Calculated properties

compound, space group, case, theory, result, observed
hexagonal VCr₂H₅, P6₃/mmc, -, DFT (r2SCAN), calculated density 5.05 g/cc; cohesive energy (E_coh) 2.91 eV per atom; density of states at the Fermi level 0.32 per eV per atom, -
orthorhombic TlSiTe₂, Pbam, -, DFT (r2SCAN), formation enthalpy -0.2 eV per atom, -
tetragonal LiMgP, P4/nmm, -, LAK, volume 19 Å^3/atom, -
KI, P63/mmc, no spin, DFT (r2SCAN), calculated density 3.08 g/cc; cohesive energy (E_coh) 2.74 eV per atom, "KI (Fm-3m): density = 3.07 g/cm³, cohesive energy = 124.3 kcal/mol (298 K)"
monoclinic Nb₄O₅I₈, C2, -, HSE06+D3, "calculated smallest direct band-gap energy Eg,dir 1.49 eV; calculated fundamental gap including spin–orbit effects 1.39 eV; calculated density 5.54 g/cc; decomposition energy (negative if stable) 16 meV per atom", -
1T-RhTe₂, -, -, r2SCAN+D4, formation enthalpy -0.4 eV per atom, -
Sn2SeS, Pmc21, -, G0W0 from r2SCAN, "min. Eg^dir (G0W0, r2SCAN start) 1.60 eV; ΔEg (direct minus fundamental, G0W0 from r²SCAN) 0.48 eV", -
hexagonal BaAg₂C₄, P6/mmm, -, r2SCAN+rVV10, net magnetization 0.0 Bohr magnetons per atom, -